| Crystal | Symmetry | System | Functional | Result |
|---|---|---|---|---|
| LiLaSiS4 | Ama2 | interstitial H | the study of a defect (r2SCAN+rVV10, against HSE06's band edges) | defect's formation energy in mid-gap, under the growth that favours it 1.54 eV; formation energy of interstitial H⁺ at the valence-band top -0.23 eV |
| YMgI5 | P2/m, #10 | Te_I center | the study of a defect (r2SCAN+rVV10, against HSE06's band edges, with one trapped carrier's self-interaction removed) | defect's formation energy in mid-gap, under the growth that favours it -0.27 eV |
| CdInBr3 | Pnma | Na on Cd's site | the study of a defect (r2SCAN+rVV10, against HSE06's band edges, with one trapped carrier's self-interaction removed) | defect's formation energy in mid-gap, under the growth that favours it -0.13 eV |
| Ag2Re3Se6 | C2/c, #15 | H_i center | the study of a defect (r2SCAN, against HSE06's band edges) | defect's formation energy in mid-gap, under the growth that favours it 1.48 eV; formation energy of interstitial H⁺ at the valence-band top 0.85 eV |
| Cs3As5O9 | P31m | Ge on As's site | the study of a defect (r2SCAN, against HSE06's band edges) | defect's formation energy in mid-gap, under the growth that favours it 0.79 eV |
| YAgTe2 | P-421m | interstitial H | the study of a defect (r2SCAN, against HSE06's band edges) | defect's formation energy in mid-gap, under the growth that favours it 1.92 eV |
| Pb2ScTaO6 | R3 | Tl on Pb's site | the study of a defect (r2SCAN, against HSE06's band edges) | defect's formation energy in mid-gap, under the growth that favours it -0.27 eV; peak energy of the acceptor's emission 2.15 eV |
| defect chalcopyrite CdAl2Te4 | I-4, #82 | H_i center | the study of a defect (r2SCAN, against HSE06's band edges) | defect's formation energy in mid-gap, under the growth that favours it 1.82 eV |
| K2PdP2 | Cmcm, #63 | H_i center | the study of a defect (r2SCAN+rVV10, against HSE06's band edges) | defect's formation energy in mid-gap, under the growth that favours it 1.49 eV |
| Cs2AgSbCl6 double perovskite | Fm-3m | interstitial H | the study of a defect (r2SCAN+rVV10, against HSE06's band edges) | defect's formation energy in mid-gap, under the growth that favours it 1.71 eV; formation energy of interstitial H⁺ at the valence-band top 1.16 eV |
| MgSc2Se4 spinel | - | H_i center | the study of a defect (r2SCAN, against HSE06's band edges) | defect's formation energy in mid-gap, under the growth that favours it 1.63 eV |
| Rb2AgSbCl6 | P21/c, #14 | H_i center | the study of a defect (r2SCAN+rVV10, against HSE06's band edges) | defect's formation energy in mid-gap, under the growth that favours it 1.60 eV; formation energy of interstitial H⁺ at the valence-band top 0.79 eV |
| ordered Cs0.5K0.5S | P63/mmc, #194 | H_i center | the study of a defect (r2SCAN+rVV10, against HSE06's band edges) | defect's formation energy in mid-gap, under the growth that favours it 0.73 eV |
| KCu3S2 | C2/m | interstitial H | the study of a defect (r2SCAN, against HSE06's band edges) | defect's formation energy in mid-gap, under the growth that favours it 1.56 eV |
| CsTmS2 | P63/mmc | interstitial H | the study of a defect (r2SCAN+rVV10, against HSE06's band edges) | defect's formation energy in mid-gap, under the growth that favours it 1.56 eV |
| Li3AlSe3 | P2221 | As on Se's site | the study of a defect (r2SCAN+rVV10, against HSE06's band edges) | defect's formation energy in mid-gap, under the growth that favours it 1.19 eV |